H_i near the SiO₂/Si(001) interface in model 2, 1.4 Å into the Si from interface 1, bonded to 2 Si at charge +1, bonded to 1 Si at charge -1 / TASK (remark: one site in one model; includes a wider rearrangement of the stack; the same calculation in HSE06 missed its lab check) / defect level (+1/0) above E_V of silicon: 0.29 eV / defect level (0/-1) above E_V of silicon: 0.79 eV
normal Si–Si bond carrying 2 additional F atoms close to the interface of Si₄O₅N₂ on Si(001), depth in a-Si₄O₅N₂ = 0.1 Å, relative to interface 2 / HISS (remark: one site in one model; one charge is only metastable; the same calculation in HSE06 missed its lab check) / defect level (+2/0) above E_V of silicon: -0.40 eV
O vacancy with added 2 H near the interface of HfO2/SiO2 on Si(001), interface 1 (upper Si(001) against SiO₂) + 0.1 Å into a-SiO₂ / HISS (remark: one site in one model; a metastable level in HSE06; the passivant doesn't stay bonded at the defect; the same calculation in HSE06 missed its lab check) / defect level (+2/+1) above E_V of silicon: 0.17 eV